Formula  Symmetry  Theory  WF [eV]
(101) monoclinic Zr₂Tc₂C₃ surface  C2/m, monoclinic  PBEsol  3.93
(001) tetragonal Mn₂Fe₂AsSe₂ surface  P4/nmm, tetragonal  r2SCAN  4.10